DFT results

Si-site-doped SiGe (F-43m) with 7.3×10²⁰ Mg atoms per cm³ (3.12% of that sublattice), ordered alloy, neutral dopants in a periodic supercell, undoped r2SCAN lattice parameters, without SOC by HSE06 on r2SCAN geometries (remark: not checked against measurements; a negative gap means that bands overlap; its carriers are neither clearly free nor bound) -> theoretical eigenvalue gap between occupied and empty bands of the doped system on the k-mesh used -0.325 eV
the reaction CHCHO* → C2H2* + O* on Rh(100) by r2SCAN+rVV10//rev-vdW-DF2 (remark: not checked against measurements) -> reaction energy with each species adsorbed separately -0.40 eV
iridium(IV) oxide in P4$_{2}$/mnm, chlorine diffusing interstitially, at the rate-limiting saddle point for three-dimensional migration, Cl adjacent to 3 Ir and 6 O, host O shifted off the lattice sites, while at equilibrium Cl replaces one O and pushes it out by r²SCAN -> lowest of the three local vibrational mode energies of Cl (host atoms fixed) 30 meV, ħω_2 of Cl in the frozen host (ω$_{1}$ ≤ ω$_{2}$ ≤ ω$_{3}$) 54 meV, highest vibrational mode energy ħω of Cl (host atoms fixed) 64 meV
atomistic model 2 of the all-amorphous SiO$_{2}$-on-InGaZnO$_{4}$ stack, O atom (bonded to 1 Ga at 1.93 Å, 1 Zn at 2.07 Å and 2 In at 2.14 to 2.31 Å; 3.2 Å from the defect's centre; 3.2 Å into the amorphous InGaZnO4 from the interface) at an O vacancy with added Cl (charge +1; 6.4 Å into the amorphous InGaZnO4 from the interface) in a stack by PBEsol ΔSCF on HSE06 geometries (remark: atoms' shifts narrowly missed their lab check; one small model of the interface; includes a wider rearrangement of the stack) -> core-level shift (CLS) of O 1s from its mean binding energy inside the pristine (defect-free) amorphous InGaZnO$_{4}$ 0.92 eV, initial-state term of the O 1s XPS chemical shift, measured from the mean peak position within the amorphous InGaZnO$_{4}$ layer of the model without the defect 1.03 eV, core-hole screening part of the oxygen 1s XPS peak shift from the mean position inside the defect-free amorphous InGaZnO$_{4}$ layer -0.11 eV